First-principles data

* N on O's site near the interface of Al2O3 on GaN(0001), 0.8 Å into the amorphous Al2O3 from interface 1, the Ga face, (0001), of GaN against Al2O3, at a site bonded to 2 Al + 1 Ga: HSE06 (remark: one site in one model; this method missed its lab check; includes rebonding) trap energy E_T − E_v in GaN band-edge reference, vertical transition 0 → -1 3.22 eV, reorganisation energy released in charge state -1 after vertical charge transition from 0 1.92 eV, offset ΔQ of the potential energy minima in the configuration coordinate diagram, 0/-1 7.4 amu^½ Å
* a Ga vacancy near the interface of SiO2 on the polar faces of GaN, 1.2 Å into the GaN from interface 2, the N face, (000-1), of GaN against SiO2, at a site bonded to 4 N: HSE06 (remark: one site in one model; a metastable level; the defect moves or rebonds away from this site; not converged with the cell's size; an unsure charge correction; this method missed its lab check; includes rebonding) trap energy E_T − E_v in GaN band-edge reference, vertical transition -2 → -3 3.30 eV, reorganisation energy released in charge state -3 after vertical charge transition from -2 1.29 eV, trap energy E_T − E_v in GaN band-edge reference, vertical transition -3 → -2 0.97 eV, reorganisation energy released in charge state -2 after vertical charge transition from -3 1.04 eV, offset ΔQ of the potential energy minima in the configuration coordinate diagram, -2/-3 6.3 amu^½ Å
* an N vacancy near the interface of pseudomorphic Al0.5Ga0.5N on GaN(0001), 3.5 Å into the Al0.5Ga0.5N from interface 1, the Ga face, (0001), of GaN against Al0.5Ga0.5N, at a site bonded to 2 Al + 2 Ga: HSE06 (remark: one site in one model; a metastable level; this method missed its lab check) trap energy E_T − E_v in GaN band-edge reference, vertical transition +2 → +1 1.58 eV, reorganisation energy released in charge state +1 after vertical charge transition from +2 1.05 eV, offset ΔQ of the potential energy minima in the configuration coordinate diagram, +2/+1 3.3 amu^½ Å
* missing O atom near the interface of a HfO2 film on GaN(0001), 1.5 Å deep in a-HfO2 on N-face GaN (000-1), interface 2, 3 Hf neighbours: HSE06 (remark: one site in one model; one charge is only metastable; the glass itself may hold the carrier; this method missed its lab check) trap energy E_T − E_v in GaN band-edge reference, vertical transition -2 → -1 3.39 eV, reorganisation energy released in charge state -1 after vertical charge transition from -2 0.62 eV, offset ΔQ of the potential energy minima in the configuration coordinate diagram, -1/-2 3.7 amu^½ Å
* V_Al near the Al0.25Ga0.75N/GaN(0001) interface, with the Al0.25Ga0.75N pseudomorphic, 3.5-Å depth in Al0.25Ga0.75N relative to interface 2, where Al0.25Ga0.75N meets the (000-1) N-face of GaN, 4 bonds to N: HSE06 (remark: one site in one model; this method missed its lab check) trap energy E_T − E_v in GaN band-edge reference, vertical transition -2 → -3 2.87 eV, reorganisation energy released in charge state -3 after vertical charge transition from -2 0.71 eV, trap energy E_T − E_v in GaN band-edge reference, vertical transition -3 → -2 1.60 eV, reorganisation energy released in charge state -2 after vertical charge transition from -3 0.56 eV, offset ΔQ of the potential energy minima in the configuration coordinate diagram, -2/-3 1.8 amu^½ Å
* interstitial oxygen close to the interface between Al2SiO5 and GaN(0001), 5.4 Å into the GaN from interface 2, the N face, (000-1), of GaN against Al2SiO5, bonded to 4 Ga at charge +2, bonded to 3 Ga at charge -2: HSE06 (remark: one site in one model; a metastable level; this method missed its lab check; includes rebonding) trap energy E_T − E_v in GaN band-edge reference, vertical transition -1 → -2 3.91 eV, reorganisation energy released in charge state -2 after vertical charge transition from -1 1.77 eV, trap energy E_T − E_v in GaN band-edge reference, vertical transition -2 → -1 0.99 eV, reorganisation energy released in charge state -1 after vertical charge transition from -2 1.15 eV, offset ΔQ of the potential energy minima in the configuration coordinate diagram, -1/-2 6.2 amu^½ Å